Crystal & Symmetry & System & Functional & Result \\
\hline
Ga5AlSb5As & P3m1, No. 156 & - & GGA-PBEsol & frequency of the lowest Γ-point optical mode (negative values denote imaginary frequencies) 28.78 cm^-1; lattice thermal conductivity (κ_xx + κ_yy + κ_zz)/3 at 300 K 18.46 W m⁻¹ K⁻¹; in-plane (⊥ c) lattice thermal conductivity at 300 K 21.34 W m⁻¹ K⁻¹; isotropic average of the lattice thermal conductivity tensor at 300 K in the absence of isotopic disorder 18.81 W m⁻¹ K⁻¹ \\
Sn2GePb5 & Pm & - & r²SCAN & frequency of the lowest Γ-point optical mode (negative values denote imaginary frequencies) 10.06 cm^-1 \\
Pb7SSe5Te & R3m & - & r²SCAN & frequency of the lowest Γ-point optical mode (negative values denote imaginary frequencies) 19.14 cm^-1 \\
BeHg4Se5 & I-4, No. 82 & +2% biaxial strain in (001), no Poisson relaxation & r²SCAN & frequency of the lowest Γ-point optical mode (negative values denote imaginary frequencies) 22.32 cm^-1 \\
CaMg2Au3 & P4/mmm, No. 123 & - & r²SCAN & frequency of the lowest Γ-point optical mode (negative values denote imaginary frequencies) 52.58 cm^-1 \\
Ti3MoC2N2 & Cmmm & - & MACE-MPA-0 (machine-learned potential) & frequency of the lowest Γ-point optical mode (negative values denote imaginary frequencies) 113.8 cm^-1 \\
Hf3Se2 & I4/mmm, No. 139 & uniaxially strained by +0.5% along [110] & r2SCAN+D3(BJ) & frequency of the lowest Γ-point optical mode (negative values denote imaginary frequencies) 72.90 cm^-1 \\
MoZn2Al & P4/mmm, No. 123 & - & HSE & frequency of the lowest Γ-point optical mode (negative values denote imaginary frequencies) 170.3 cm^-1 \\
MgHfZnGa & Pmmm, No. 47 & ε_biax = +0.75% in the (010) plane & r²SCAN & frequency of the lowest Γ-point optical mode (negative values denote imaginary frequencies) 119.2 cm^-1 \\
ZnPt5P & P4/mmm & - & GGA-PBEsol & frequency of the lowest Γ-point optical mode (negative values denote imaginary frequencies) 63.78 cm^-1 \\
AgNi2AlO4 & I-42m, No. 121 & lattice parameters set to AgZn2AlO4 values & PET-OMat-S (machine-learned potential) & frequency of the lowest Γ-point optical mode (negative values denote imaginary frequencies) 60.50 cm^-1 \\
Pd5Sn & C2/m, No. 12 & - & GGA-PBEsol & frequency of the lowest Γ-point optical mode (negative values denote imaginary frequencies) 104.3 cm^-1 \\
Ca2CdO3 & P-3m1, No. 164 & - & r²SCAN & frequency of the lowest Γ-point optical mode (negative values denote imaginary frequencies) 110.1 cm^-1; ⟨ε_∞⟩ 3.991; n_∞ (orientational average) 1.998; optical anisotropy Δn (n_e − n_o) -0.033 \\
MgHf2C & P63/mmc, No. 194 & - & PET-MAD-S 1.6 (machine-learned potential) & frequency of the lowest Γ-point optical mode (negative values denote imaginary frequencies) 29.52 cm^-1 \\
magnesium carbodiimide & P63/mmc, No. 194 & - & GGA-PBEsol & frequency of the lowest Γ-point optical mode (negative values denote imaginary frequencies) 31.54 cm^-1; ⟨ε_∞⟩ 3.419; n_∞ (orientational average) 1.849; optical anisotropy Δn (n_e − n_o) 0.554 \\
Pt4AgTiCu4 & Pmmm, No. 47 & at 20 GPa & GGA-PBEsol & frequency of the lowest Γ-point optical mode (negative values denote imaginary frequencies) 51.41 cm^-1 \\
La2Rh2AlSi & P4mm, No. 99 & lattice parameters set to La2Co2AlSi values & PET-OMat-S (machine-learned potential) & frequency of the lowest Γ-point optical mode (negative values denote imaginary frequencies) 97.28 cm^-1 \\
digallium pentatelluride & I4/m, No. 87 & +2.4% strain along [001], no Poisson relaxation & r²SCAN & frequency of the lowest Γ-point optical mode (negative values denote imaginary frequencies) 64.80 cm^-1; ⟨ε_∞⟩ 11.80; n_∞ (orientational average) 3.436 \\
Ca2RhCuN & P4/mmm, No. 123 & - & HSE & frequency of the lowest Γ-point optical mode (negative values denote imaginary frequencies) 46.50 cm^-1 \\
Ga3AlPAs3 & P3m1, No. 156 & ε_biax = -2% in the (0001) plane & GFN1-xTB (tight binding) & frequency of the lowest Γ-point optical mode (negative values denote imaginary frequencies) 39.42 cm^-1 \\
ZnAl4As4Se & R3m & - & PET-OMat-S (machine-learned potential) & frequency of the lowest Γ-point optical mode (negative values denote imaginary frequencies) 46.46 cm^-1 \\
VCr7 & I4/mmm, No. 139 & - & HSE & frequency of the lowest Γ-point optical mode (negative values denote imaginary frequencies) 200.2 cm^-1 \\
NbRu5 & P-62m, No. 189 & - & PET-OMAD-S (machine-learned potential) & frequency of the lowest Γ-point optical mode (negative values denote imaginary frequencies) 162.0 cm^-1 \\
TiPdPtGa & F-43m, No. 216 & - & MACE-MPA-0 (machine-learned potential) & frequency of the lowest Γ-point optical mode (negative values denote imaginary frequencies) 76.30 cm^-1 \\
Mn6N & P-31m, No. 162 & - & GGA-PBEsol & frequency of the lowest Γ-point optical mode (negative values denote imaginary frequencies) 189.2 cm^-1 \\
PtNi2Si4 & R-3m, No. 166 & at 3 GPa & r²SCAN & frequency of the lowest Γ-point optical mode (negative values denote imaginary frequencies) 73.51 cm^-1 \\
LiSbF6 & Fm-3m & - & r²SCAN & frequency of the lowest Γ-point optical mode (negative values denote imaginary frequencies) -51.29 cm^-1; ⟨ε_∞⟩ 1.863; n_∞ (orientational average) 1.365; optical anisotropy Δn (n_e − n_o) 0.000 \\
In2Te & R-3m & - & MACE-MPA-0 (machine-learned potential) & frequency of the lowest Γ-point optical mode (negative values denote imaginary frequencies) 37.92 cm^-1 \\
YSeCl & F-43m & - & vdW-DF-C09 & frequency of the lowest Γ-point optical mode (negative values denote imaginary frequencies) 147.9 cm^-1 \\
V3CN2 & Amm2, No. 38 & - & MACE-MPA-0 (machine-learned potential) & frequency of the lowest Γ-point optical mode (negative values denote imaginary frequencies) 32.87 cm^-1 \\
CaMgGa3 & I-4m2, No. 119 & - & HSE12 & frequency of the lowest Γ-point optical mode (negative values denote imaginary frequencies) 95.27 cm^-1 \\
MgSn2P2 & Cmc21, No. 36 & - & GGA-PBEsol & frequency of the lowest Γ-point optical mode (negative values denote imaginary frequencies) 44.29 cm^-1 \\